rev-vdW-DF2//r²SCAN+rVV10 gives the reaction MoCl4* + H2 → MoHCl3* + HCl on amorphous Si3N4 with 4.3 NH2 and 4.3 NH per nm², carrying the product of N-H* + MoCl5 → N-MoCl4* + HCl (1.16 nm² cell) (remark: not checked against measurements; its edge-sharing tetrahedra may be unusually reactive; one patch of a glass that a learned potential made; the precursor's own reaction is doubtful; the slab has a lower form) an activation barrier (from the adsorbed state) of 0.91 eV, a transition-state energy (relative to the separated reactants) of 0.83 eV, a reaction energy (from the separated reactants to the separated products) of 0.95 eV and a reaction energy (from the separated reactants to the separated products, with the surface annealed) of 0.70 eV.
rev-vdW-DF2//r²SCAN+rVV10 predicts that the etch step (*O)(*Si)(*SiH)SiH + HCl(g) → (*Si)(*SiH)SiHCl + *OH (HCl breaking the Si-O back bond; O inserted in one of its back bonds) on Si(100)-(2×1), with one H on each dimer atom (1.18 nm² cell) (remark: r2SCAN+rVV10 missed its lab check on barriers) has an activation barrier (from the adsorbed state) of 0.93 eV, a transition-state energy (relative to the separated reactants) of 0.62 eV, a reverse barrier of 0.16 eV and an overall barrier (largest rise from any state to a later one) of 0.93 eV.
RPBE//r²SCAN+rVV10 predicts that the etch step *MoO + *O → MoO2(g) (the Mo is an adatom, and takes O from the terrace) on Mo(110) with 8.0 O per nm² on its terrace (1.12 nm² cell) (remark: not checked against measurements) has an activation barrier (from the start of the path) of 0.55 eV and a reverse barrier (from the adsorbed products) of 0.20 eV.
RPBE//r²SCAN+rVV10 predicts that the reaction F* + BF2* → BF3 (ligand's removal by a reducing agent's fragment; following BF3 → BF2* + F*; the grafted B is bonded to two Rh of the surface) on bare Rh(111) surface (0.99 nm² cell) (remark: not checked against measurements; its electronic state is in doubt; r2SCAN+rVV10's magnetism here may be an artefact) has an activation barrier of 0.01 eV, a reverse barrier (from the adsorbed products) of 1.31 eV and an overall barrier (largest rise from any state to a later one, desorption included) of 0.01 eV.
optB88-vdW//r²SCAN+rVV10 predicts that the reaction O-H* + SiH2(NEt2)2 → O-SiH2(NEt2)* + HNEt2 (SiH2(NEt2)2 = bis(diethylamino)silane) on a-SiO2 (4.1 OH/nm²) (1.45 nm² cell) (remark: r2SCAN+rVV10 missed its lab check on barriers; one patch of a glass that a learned potential made; the reference surface relaxed to a lower form; the slab has a lower form) has an activation barrier (from the adsorbed state) of 0.26 eV and a transition-state energy (relative to the separated reactants) of -1.20 eV.
rev-vdW-DF2//r²SCAN+rVV10 gives the reaction HfCp2Me2 → C12H15Hf* + H* (by C-H scission; HfCp2Me2 = bis(cyclopentadienyl)dimethylhafnium) on bare Cu(111) (0.88 nm² cell) (remark: r2SCAN+rVV10 missed its lab check on barriers) an activation barrier (from the adsorbed state) of 1.30 eV and a transition-state energy (relative to the separated reactants) of 0.61 eV.
rev-vdW-DF2//r²SCAN+rVV10 predicts that the reaction H* + H* → H2(g) (recombinative desorption) at the two atoms of one dimer (Si-H and Si-H) on Si(001)-(2×1):H with a single P atom directly beneath the reaction site (2.36 nm² cell) (remark: r2SCAN+rVV10 missed its lab check on barriers) has an activation barrier of 2.11 eV and a reverse barrier (from the adsorbed products) of 1.03 eV.
ωB97M-V//r²SCAN+rVV10 gives the ligand transfer F* + HCl → Cl* + HF, which hands Cl to a top Al atom (originally bonded to 2 O and 2 F) on am-Al2O3 with 7.2 F per nm² of surface (1.11 nm² cell) (remark: r2SCAN+rVV10 missed its lab check on barriers; a lower path may exist; one patch of a glass that a learned potential made; the barrier may be largely the molecule's release from another site; the surface is metastable, as it has a lower form) an activation barrier (from the adsorbed state) of 0.87 eV, a transition-state energy (relative to the separated reactants) of 0.29 eV, a reverse barrier (from the adsorbed products) of 0.53 eV and an overall barrier (largest rise from any state to a later one, desorption included) of 0.87 eV.
RPBE//r²SCAN+rVV10 gives the reaction Br* + H* → HBr(g) (recombinative desorption) at two neighbouring top atoms (Ge-Br and Ge-H) on H-covered Si(111) surface, apart from the reacting sites (1.15 nm² cell) (remark: r2SCAN+rVV10 missed its lab check on barriers) an activation barrier of 2.15 eV, a reverse barrier (from the adsorbed products) of -0.01 eV and an overall barrier (largest rise from any state to a later one, desorption included) of 2.16 eV.
rev-vdW-DF2//r²SCAN+rVV10 predicts that the ligand transfer O* + NbCl5 → O-NbCl4* + Cl*, which hands Cl to a top Mo atom (originally bonded to 6 O) on bare alpha-MoO3(010) (1.29 nm² cell) (remark: not checked against measurements; no saddle was found; the slab may be too thin) has an activation barrier (from the adsorbed state) of 1.21 eV and an overall barrier (largest rise from any state to a later one) of 1.21 eV.
optB88-vdW//r²SCAN+rVV10 predicts that the reaction Mo(PhEt)2 → C16H19Mo* + H* (by C-H scission; Mo(PhEt)2 = bis(ethylbenzene)molybdenum) at a full inhibitor layer of pyridine (bound by pyridine → C5H4N* + ½ H2; 4.7 per nm²), less one molecule per cell, on bare W(110) (1.48 nm² cell) (remark: not checked against measurements; a spectator ligand has slipped on or left its metal; other bonds change too; the inhibitors move aside, over an unknown barrier) has an activation barrier (from the adsorbed state) of 1.36 eV.
optB88-vdW//r²SCAN+rVV10 predicts that the reaction Mo(C6H6)2 → C12H11Mo* + H* (by C-H scission, on the surface's metal atoms) at a full inhibitor layer of butanethiol (bound by BuSH → C4H9S* + ½ H2; 5.6 per nm²) on bare TiN(100) (1.78 nm² cell) (remark: not checked against measurements; from a constrained structure, not a true saddle; its electronic state is in doubt; the inhibitors move aside, over an unknown barrier; the reference layer relaxed to a lower form) has an activation barrier (from the adsorbed state) of 7.12 eV.